First-principles data

When aluminum substituting for indium paired with magnesium substituting for indium (Al_In–Mg_In) in bixbyite indium oxide (charge 0, spin 1/2, on the In site with 6 O at a mean 2.18 Å and the In site with 6 O at a mean 2.19 Å, about C1 symmetry, nucleus: In with 6 O at 2.13 to 2.35 Å, 2.35 Å from the atom with the most spin) is calculated with HSE (remark: a lower, rearranged state exists; the isotropic part lacks core polarization), the isotropic hyperfine coupling constant a_iso for ¹¹⁵In is -37.2 MHz and the anisotropic ¹¹⁵In hyperfine interaction constant b (A∥ = a + 2b) is -2.00 MHz.
We ran DD-PBE0 on HSE06 geometries on indium substituting for gallium paired with a gallium vacancy (In_Ga–V_Ga) in hexagonal gallium nitride (charge -1, spin 1, about Cs symmetry, nucleus: In with 4 N at 2.04 to 2.19 Å, part of the defect, 4.57 Å from the atom with the most spin) (remark: the isotropic part lacks core polarization) and found that its isotropic hyperfine coupling constant a_iso for ¹¹⁵In is -20.2 MHz and its anisotropic ¹¹⁵In hyperfine interaction constant b (A∥ = a + 2b) is 1.24 MHz.
We ran DD-PBE0 on HSE06 geometries on Au on Si's site next to In on Si's site in diamond cubic Si in Fd-3m (charge -1, spin 1/2, about Cs symmetry, nucleus: In with 3 Si at 2.53 to 2.54 Å and 1 Au at 2.74 Å, part of the defect, 3.84 Å from the atom with the most spin) (remark: the isotropic part lacks core polarization) and found that its isotropic hyperfine coupling constant a_iso for ¹¹⁵In is -45.5 MHz and its anisotropic ¹¹⁵In hyperfine interaction constant b (A∥ = a + 2b) is 6.60 MHz.
We ran HSE on Li on Zn's site next to Zn on Ga's site in InGaZnO4 in P2/m (Ga and Zn ordered in rows, charge +1, spin 3/2, about C1 symmetry, nucleus: In with 6 O at 2.15 to 2.24 Å, 4.45 Å from the atom with the most spin) (remark: the isotropic part lacks core polarization) and found that its isotropic hyperfine coupling constant a_iso for ¹¹⁵In is -16.9 MHz and its anisotropic ¹¹⁵In hyperfine interaction constant b (A∥ = a + 2b) is 0.27 MHz.
We ran r2SCAN on HSE06 geometries on gallium substituting for phosphorus (Ga_P) in zincblende indium phosphide in F-43m, cubic (charge +3, spin 1/2, about Cs symmetry, nucleus: In with 4 P at 2.54 to 2.59 Å, 5.72 Å from the atom with the most spin, mean of 2 alike) (remark: this charge is never the stable one; the isotropic part lacks core polarization; in a test radical the isotropic part was over 25% off the all-electron value) and found that its isotropic hyperfine coupling constant a_iso for ¹¹⁵In is 52.5 MHz and its anisotropic ¹¹⁵In hyperfine interaction constant b (A∥ = a + 2b) is 10.2 MHz.